Simulation summary

Task: estimate the transition-state theory on HSE06-D3(BJ) on r2SCAN+rVV10 geometries result for one He atom on free-standing pristine monolayer InSe (remark: not checked against measurements; rough, by a factor of ten or more; no tunnelling).
Answer: log₁₀ of the per-pore translocation rate in s⁻¹ from gas at 25 °C and 1 bar -16.1 and log₁₀ of the per-pore translocation rate in s⁻¹ from gas at 400 °C and 1 bar -3.3

Task: estimate the r2SCAN+rVV10//rev-vdW-DF2 result for an adlayer of atomic N on Si-terminated MnP-type RhSi(011) (axes b < a < c) (1.58 nm² cell) (remark: not checked against measurements; the surface itself rearranges; at best metastable in rev-vdW-DF2; may be too high, as it was run without spin; may be far too high, as forms that rebuild the surface were set aside).
Answer: adsorbate formation energy averaged over the layer, 12.6 nm⁻², with the chemical potential set by N2(g) 0.55 eV

Q: What does HSE06-D3(BJ)//r2SCAN+rVV10 give for a neutral Zn atom on Al's site in clean AlN(10-10) (1.23 nm² cell) (remark: r2SCAN+rVV10 missed its lab check; a carrier lies partly on the slab's underside)?
A: The surface segregation energy referenced to layer 6, negative if favored is -2.03 eV, the subsurface segregation energy from layer 6 to layer 2, negative if favored is -0.23 eV and the ΔE(6→4), negative when favorable is -0.43 eV.

Task: estimate the r2SCAN+rVV10 result for acetylacetone (enol) adsorbed on Si(111), with one Cl on each top Si atom (coverage 0.87 per nm², intact).
Answer: surface distortion energy 0.00 eV, E_def(adsorbate) 0.00 eV, E_int between the deformed adsorbate and surface -0.40 eV and E_ads,nl (nonlocal dispersion part of the adsorption energy) -0.27 eV

Task: estimate the transition-state theory on optB88-vdW//r2SCAN+rVV10 (no better than guessing on published processes) result for the initial uptake of dichlorobis(cyclopentadienyl)hafnium after the inhibitor bis(dimethylamino)dimethylsilane (100 Pa; a layer with a one-molecule gap in each cell wherever it stays) on bare Cu(111) versus amorphous SiO2 with 4.1 OH per nm² (precursor at 10 Pa) (remark: r2SCAN+rVV10 missed its lab check on sticking probabilities; first steps on ideal surfaces, not a film's selectivity; one patch of a glass that a learned potential made; the limits are for a further step that takes 1 s or no time; the reference surface relaxed to a lower form; the slab has a lower form; this approach missed its lab check on selectivity; uptake on Cu(111) may be too high; uptake on SiO2 may be too high).
Answer: lower estimate of log10 of the relative uptake rate, Cu(111) vs. SiO2, at T = 150 °C -1.6, lower estimate of log10 of the relative uptake rate, Cu(111) vs. SiO2, at T = 250 °C -3.3, lower estimate of log10 of the relative uptake rate, Cu(111) vs. SiO2, at T = 350 °C -2.8, upper limit of log10 of the uptake rate on Cu(111) over that on SiO2 at 150 °C 5.7, upper limit of log10 of the uptake rate on Cu(111) over that on SiO2 at 250 °C 4.8 and upper limit of log10 of the uptake rate on Cu(111) over that on SiO2 at 350 °C 4.1

Task: estimate the r2SCAN on r2SCAN+rVV10 geometries result for a C atom (bonded to 3 H and C; C-C 1.53 Å) of intact adsorbed AlEt3 on clean Ru(0001) surface (coverage 0.99 per nm²) (remark: partly dissociated, with a bond stretched by over 18%).
Answer: ground-state Bader charge of C 0.03 e, final-state partial charge on C from Bader analysis, including the charge of the core hole -1.08 e and Bader electron gain ΔN of the adsorbate in response to core ionization (overestimates the transferred charge) 0.49

Q: What does one-shot HSE06 on r2SCAN+rVV10 orbitals and geometries give for a free-standing HfO2 slab (parent phase: monoclinic P21/c, orientation: (110), cation layers: 8) (bare) (remark: not checked against measurements; the k-mesh can miss a band edge)?
A: The ionization energy averaged over both surfaces is 6.83 eV, the electron affinity E_vac − EC (avg. of both sides) is 1.52 eV and the computed band-gap energy (counting any surface states) is 5.32 eV.

Q: What does B2GP-PLYP-D3(BJ)//ωB97X-D3(BJ) give for the gas-phase reaction e + NHCl → NH + Cl⁺ + 2e (remark: not checked against measurements)?
A: The reaction threshold energy from thermochemistry at 0 K is 15.41 eV.

Q: What does PBEsol on rescaled r2SCAN geometries give for one fluorine atom introduced into the amorphous Ru50Ta50 structure (in one cell, at the highest saddle of the easiest endless path, with nearby atoms Ta 2.07, Ta 2.08, Ru 2.18 Å away, without zero-point energy) (remark: not checked against measurements; a saddle's energy may be too low, if the glass itself settled; for H in metallic glasses such barriers are mostly above the measured ones; a learned potential made the glass)?
A: The permeability activation energy EΦ per atom referenced to F2(g) is -0.37 eV and the activation energy for diffusion is 1.91 eV.

Task: estimate the r2SCAN + Landauer transport result for the bcc Mo(110) / D022 Al3Ta(112) junction (listed from the bottom up, matched at 12:3 surface cells, strained by up to 1%, close-packed rows parallel) (remark: this method missed its lab check on sharp joins of pure metals; an idealized interface; sensitive to the cell, as the crystal has few channels).
Answer: resistance-area product 7.16 fΩ m², mean electron reflection probability for incidence from the lower Mo 92.5 %, mean electron reflection probability, upper Al3Ta side 33.8 % and Landauer–Büttiker conductance per unit area 0.08812 ×10¹⁵ S/m²

Task: estimate the r2SCAN+rVV10 result for a gain peak (mostly the O-H stretch of weakly hydrogen-bonded OH bonded to Si) in the infrared difference spectrum (after less before, reacting groups only, field normal to the surface, 20 cm-1 line width) of the step O-H* + Si(nPr)Cl3 → O-SiCl3* + C3H8 on α-cristobalite SiO2(101) with 4.9 single silanols per nm² (1.6 nm² cell) (remark: not checked against measurements; the product may have lower forms).
Answer: integrated absorption intensity A gained per cell, as for one IR line of equal height 83 km/mol

Task: estimate the HSE06 on r2SCAN+rVV10 geometries result for wurtzite GaN with Sc on 16.7% of the cation sites ((0001) film at 0% biaxial strain, one quasi-random Ga40Sc8N48 cell, lowest unconstrained path found for polarization reversal in 48 formula units) (remark: not checked against measurements).
Answer: activation barrier for ferroelectric switching 96.7 meV per formula unit

Q: What does RPBE give for interstitial C at the coincidence interface of Si-terminated CoSi2(111) with bcc Ta(110) (one solute atom per 1.22 nm², matched at 5:8 surface cells, rotated by 24.7°, Ta strained by 0.5% and -1.5%) (remark: the same calculation in r2SCAN missed its lab check; an idealized interface, with no sites tried inside the Ta; the conductor would break within itself first)?
A: The Rice-Wang embrittlement energy per solute atom, signed negative for embrittlers and positive for cohesion enhancers, solute ending up on the Ta fracture surface is -0.68 eV.

Task: estimate the ωB97X-D3(BJ) result for gaseous SnOI2 (name: diiodooxotin).
Answer: Sn–O interatomic distance 1.811 angstrom, distance from central Sn to ligand I 2.604 angstrom, iodine–tin–iodine angle 107 deg and angle I-Sn-O 126 deg

Task: estimate the ωB97M-V//ωB97X-D3(BJ) result for the gas-phase dissociation MnCp(OH)⁺ → Mn(OH)⁺ + Cp (remark: not checked against measurements).
Answer: dissociation energy D_0 2.94 eV

Q: What does PBEsol on HSE06 geometries give for P on O's site in InGaZnO4 (P2/m) (Ga and Zn ordered in rows, charge +2, spin 1/2, on the O site with 2 Ga and 2 Zn at a mean 2.03 Å, about C1 symmetry, nucleus: O with 2 Ga at 1.94 to 1.96 Å and 2 Zn at 1.99 to 2.07 Å, 3.26 Å from the atom with the most spin) (remark: this charge is never the stable one)?
A: The Fermi contact hyperfine coupling a_iso of ¹⁷O is -20.2 MHz, the b(¹⁷O) in A∥ = a + 2b is -8.39 MHz, the e²qQ/h for ¹⁷O is 3.03 MHz and the integrated spin magnetization in the atom's Voronoi volume is 0.054 electrons.

Q: What does RPBE-D3//r2SCAN+rVV10 give for InMe3 adsorbed on diamond(100)-(2×1), with one H on each dimer atom (coverage 0.99 per nm², intact) (remark: not checked against measurements)?
A: The electronic adsorption energy ΔE_ads, exothermic negative is -0.49 eV.

Task: estimate the PBEsol + harmonic transition-state theory on rescaled r2SCAN geometries and vibrations result for O_i migration in TiSi2 (Fddd, #70) (with a the shortest axis and c the longest, in the slowest direction, along [010]) (remark: not checked against measurements; reaching this path from the most stable site may cost more).
Answer: common logarithm of the diffusion constant in m² s⁻¹ at 100 °C -13.6, common logarithm of the diffusion constant in m² s⁻¹ at 400 °C -10.5, common logarithm of the diffusion constant in m² s⁻¹ at 800 °C -9.1, diffusion Ea (local Arrhenius slope, 400 °C) 0.51 eV and log10 of the diffusion pre-exponential factor D0 (m²/s) at 400 °C -6.7

Task: estimate the rev-vdW-DF2 result for SiHF adsorbed on the (110) facet of Mo5Si3 with Si as the terminating layer.
Answer: net atoms-in-molecules (AIM) charge of the adsorbate -0.13 e, work-function difference between the surface with and without the adsorbate, one adsorbate per 1.01 nm² 0.32 eV and highest harmonic wavenumber of the adsorbate 2080 1/cm

Task: estimate the r2SCAN result for the O-O pair (O_i–O_i) in α-Al2O3 (charge 0, C2 symmetry, local vibrational mode: the 3rd highest of 4 found about its light atoms, mostly of atoms other than the defect's O and O) (remark: the structure may be metastable in r2SCAN).
Answer: fractional contribution to the mode kinetic energy from the greater contributor of 2 oxygen atoms 1.37 Å from the defect's oxygen 0.17, mode KE fraction on an O neighbour at 1.37 Å from the defect O (lower value of 2 such neighbours) 0.14, fraction of the mode's kinetic energy on a nearby Al atom (larger contribution of 2 such atoms) 0.13, fractional contribution of a nearby aluminum atom to the kinetic energy of the mode (lesser of 2 such contributions) 0.12, mode kinetic energy fraction on Al at 1.75 Å from the defect O atom (higher value of 2 such neighbors) 0.03 and fractional contribution to the mode's kinetic energy from the smaller contributor of 2 aluminum atoms 1.75 Å from the defect's oxygen 0.02

Task: estimate the transition-state theory on HSE06-D3(BJ)//r2SCAN+rVV10 result for the reaction N-H* + HfCpCl3 → N-Hf(C5H5)Cl2* + HCl (HfCpCl3 = trichloro(cyclopentadienyl)hafnium) on AlN(0001), with NH2 on three in four of the top Al atoms and NH3 on the rest (1.00 nm² cell, gas at 10 Pa) (remark: r2SCAN+rVV10 missed its lab check on sticking probabilities; the adsorbed by-product has given its proton to another atom; the polar slab has an unscreened field).
Answer: log10(k_rev/s⁻¹) at 250 °C 8.7

Q: What does HSE06 on r2SCAN geometries give for an O atom (bonded to 1 Ga and 2 Zn at 1.78 to 1.93 Å) in a-InGaZnO (In:Ga:Zn = 1:1:4) (defect-free, quenched sample 4) (remark: such values missed their lab check; a learned potential made the glass)?
A: The oxygen-17 quadrupolar coupling C_Q is 5.01 MHz.

Q: What does optB88-vdW//rev-vdW-DF2 give for SiH* on Ir(111) (remark: the same calculation in rev-vdW-DF2 missed its lab check)?
A: The formation energy w.r.t. SiH4(g) + H2(g) is -1.98 eV.

Task: estimate the PBE0-D3(BJ)//ωB97X-D3(BJ) result for the gas-phase dissociation InMe2(SMe) → InMe(SMe) + CH3 (remark: not checked against measurements).
Answer: ΔE_diss(0 K) 2.56 eV

Q: What does HSE06 on r2SCAN+rVV10 geometries give for HfO2 in the tetragonal P42/nmc structure with Al replacing 6.25% of the cations, charge-balanced by vacancies on 1.56% of the O sites (clamped to the polar phase's (001) plane at -1% biaxial strain, in its own lowest orientation, one quasi-random Hf30Al2O63 cell) (remark: not checked against measurements; the tetragonal cell is distorted, and is tetragonal only on average)?
A: The energy of the highest filled state with respect to the polar Pca2_1 film's, with the anions as the alignment reference is -0.10 eV and the E_CBM − E_CBM(polar Pca21 film), aligned at the anions is 0.33 eV.

Task: estimate the HSE06 result for a regular silicon-silicon bond with extra oxygen close to the interface between SiO2 and Si(001) (model 3) (1.6 Å into the Si from interface 1) (remark: one site in one model; shallow levels aren't counted).
Answer: stable defect charge state q from VBM to CBM of Si 0.00 e

Q: What does r2SCAN+rVV10 give for MoF6 adsorbed on TiN(111), with a full layer of O in the places of the next N, and H on one O in three (coverage 1.08 per nm², intact) (remark: an idealized termination; a bond of the surface opens)?
A: The surface distortion energy is 4.00 eV, the E_def(adsorbate) is 2.42 eV, the E_int between the deformed adsorbate and surface is -8.54 eV and the E_ads,nl (nonlocal dispersion part of the adsorption energy) is -0.19 eV.

Q: What does RPBE//rev-vdW-DF2 give for the reaction Ir(acac)* → Ir* + acac* on Al/Ir-terminated IrAl(110) (acac: acetylacetonate) (remark: the saddle is mainly another motion than the bond's breaking)?
A: The ETS − EIS, with the adsorbed reactant as initial state is 1.00 eV.

Q: What does r2SCAN+rVV10 give for C in an interstitial position (C_i) in tungstenite (WS2) (P6_3/mmc, #194)?
A: The closest carbon–sulfur distance, charge state -1 is 1.67 angstrom and the closest carbon–sulfur distance, charge state -2 is 1.69 angstrom.

Task: estimate the DD-r2SCAN result for P on N's site next to a vacancy of N in wurtzite GaN (P63mc) (in its lowest form at each charge) (remark: not checked against measurements).
Answer: algebraically smallest eigenvalue of Pij, the elastic dipole tensor, in the 0 charge state (positive if the crystal expands) 10.1 eV, median of the three elastic dipole tensor eigenvalues for the defect with charge 0 (positive when the crystal tends to expand) 11.7 eV and largest eigenvalue of the defect force-dipole tensor at charge 0 (positive when the defect expands the lattice) 24.1 eV

Task: estimate the optB88-vdW//rev-vdW-DF2 result for SiO* + * → O* + Si* on Si-terminated tetragonal MoSi2(112), with * a surface site (remark: the same calculation in rev-vdW-DF2 missed its lab check).
Answer: apparent activation barrier, referenced to the gas-phase reactant -1.56 eV

Q: What does rev-vdW-DF2 give for OH at an sulfur site in freestanding monolayer 2H-MoS2 (remark: a lower bound, as the guest's own compounds aren't counted; not checked against measurements)?
A: The formation energy of the defect in its neutral state, Mo-rich, with O from O2 gas and H from H2 gas is -1.65 eV and the formation energy of the defect in its neutral state, S-rich, with O from O2 gas and H from H2 gas is -0.32 eV.